Computed values

| Formula | Symmetry | Case | measured | Method | Remark | Result |
|---|---|---|---|---|---|---|
| NiSi2 | Fm-3m | (111) surface, 9.3 Å film | - | PET-OMat-S (machine-learned potential) | - | surface energy per unit area 1.12 J m⁻² |
| SnGe2SiO8 | Imm2 | neutral vacant Ge site (VGe) (site 2 of 2), 36-atom cell | - | PBE+D3(BJ) | - | net spin magnetisation per cell 3.998 μB; largest local magnetic moment (spin contribution) 0.858 μB |
| molybdenum ruthenium silicide (Mo3RuSi4) | P-6m2 | - | - | AM05 | doubtful: it includes the strain energy of another functional's geometry | mixing enthalpy with respect to P-6m2 RuSi and P-6m2 MoSi -36.18 meV per atom |
| Nb2S3Te | Pmn21 | sheet, 2 layers | - | PBE+D3(BJ) | - | density of electronic states g(E) within roughly 0.2 eV on either side of the Fermi level 0.763 states/eV per atom |
| CuPt-ordered In2AsSb | R3m | (11-20) surface, 4.5 Å film | - | PBE | - | surface energy per unit area 0.30 J m⁻² |
| Ga2AlPAs2 | P3m1 | (11-20) surface, 4.0 Å film | - | PBEsol | - | surface energy per unit area 0.63 J m⁻² |
| bismuth gold oxide (BiAuO3) | Ama2 | - | - | PBEsol | - | mean atomic volume 14.7 Å³/atom |
| Ag-Li-Ga compound Ag3Li3Ga2 | P-6m2 | neutral vacant Ga site (VGa) (site 1 of 2), 24-atom cell | - | PBEsol | - | density of electronic states g(E) within roughly 0.4 eV on either side of the Fermi level 0.329 states/eV per atom |
| CaBi2O6 | Pmn21 | - | - | HSE06@PBE | - | computed band gap 1.26 eV |
| Li-Pd-Sn compound LiPd2Sn | Fm-3m | (110) facet, 8.9 Å film | - | PBEsol | - | surface energy per unit area 1.05 J m⁻² |
| sinoite (disilicon dinitride oxide) | - | (010) facet, 8.3 Å film | - | PBEsol | - | EA 3.67 eV |
| Pb3S2Se | P-3m1 | (11-20) facet, 4.2 Å film | - | PBEsol | - | IP 4.83 eV |
| GeSc2SeTe3 | - | 2D slab | - | PBEsol | - | lattice constant a 3.948 Å; thickness t measured between outermost atomic centres 10.68 Å |
| 1T-SnSSe | - | As atom occupying a Se lattice site (AsSe), 11.1% As | - | r²SCAN+rVV10 | - | net spin magnetisation per cell 0.998 μB; largest local magnetic moment (spin contribution) 0.202 μB |
| alpha-gallium nitride | - | (10-10) facet, 5.5 Å film | bulk GaN (P63mc): band gap = 3.39 eV (300 K) | PBEsol+D3(BJ) | - | computed minimum direct band gap 2.116 eV |
| CuPt-ordered Ga0.5Al0.5As | - | (11-20) facet, 8.0 Å film | - | revPBE | - | IP 5.10 eV |
| vanadium aluminum carbide MAX phase | P63/mmc | (10-10) facet, 5.0 Å film | - | PBE | - | mean nearest-neighbor separation 2.160 Å; film thickness (nucleus to nucleus) 6.285 Å; smallest interatomic separation 1.992 Å |
| zirconium iron silicide (ZrFe6Si6) | P6/mmm | - | - | MACE-MPA-0 (machine-learned potential) | not the ground state | elastic constant C44 86.87 GPa; highest Γ-point phonon frequency of the simulation cell 411.8 cm-1; Poisson's ratio (Voigt–Reuss–Hill average) 0.247; polycrystalline longitudinal sound velocity 6.933 km/s; transverse acoustic velocity vT in polycrystalline form 4.020 km/s; Debye temperature from elastic constants 576.4 K |
| B2NAs | C2/m | - | - | r²SCAN | - | density of electronic states g(E) within roughly 0.2 eV on either side of the Fermi level 0.116 states/eV per atom |
| Si6Sn3GeC2 | P3 | - | - | PBEsol | - | K0 96 GPa |
| HfTi2CN2 | P-3m1 | (10-10) facet, 8.0 Å film | - | optB88-vdW | doubtful: it includes the strain energy of another functional's geometry | surface energy per unit area 3.25 J m⁻² |
| K-Hg compound KHg2 | - | (110)-oriented film, about 9 Å thick, with Au for the outermost Hg | - | LDA | - | E_vac − EF 3.45 eV |
| Rh-Co compound RhCo2 | P3m1 | Ni atom occupying a Rh lattice site (NiRh) (site 2 of 4), 8.33% Ni | - | PBEsol | - | density of electronic states g(E) within roughly 0.4 eV on either side of the Fermi level 1.161 states/eV per atom; spin polarization ratio near the Fermi energy -20.31 %; net spin magnetisation per cell 45.61 μB; largest local magnetic moment (spin contribution) 1.844 μB |
| Co-Cu-Al compound CoCuAl2 | P4/mmm | (110) facet, 12.2 Å film | - | PBEsol | - | magnetic moment per atom 0.09 μB per atom |
| ordered W0.5Mo0.5Se2 | Pmma | 2D slab, 1 layer | - | PBE+D3(BJ) | - | harmonic average of the effective mass of holes over crystal directions 0.547 mₑ |
| antimony tribromide | R-3 | 2D slab, 3 layers | - | r²SCAN+D3(BJ) | - | cleavage energy 0.16 J m⁻² |
| ZrTi2N3 | P-3m1 | Nb substituting for Ti, 1 in 8 | - | PET-OMat-S (machine-learned potential) | - | substitution energy 1.52 eV |
| Co2GeS2Se | P21 | (001) surface, 16.6 Å film | - | PBEsol | - | IP 5.08 eV |
| InCu3O2 | R-3m | (0001) surface, 6.5 Å film | - | PBE+D3 | - | EA 3.92 eV |
| niobium disilicide | P3112 | Mo atom occupying a Nb lattice site (MoNb), 1 in 9 | - | optB88-vdW | - | density of electronic states g(E) within roughly 0.4 eV on either side of the Fermi level 0.314 states/eV per atom |
| TaNbN2 | Imm2 | (100) surface, 8.8 Å film | - | PBEsol | - | density of electronic states g(E) within roughly 0.2 eV on either side of the Fermi level 0.484 states/eV per atom |
| rock-salt aluminum nitride | - | Mg atom occupying an Al lattice site (MgAl), 1 in 27 | - | PBEsol | - | substitution energy 2.16 eV |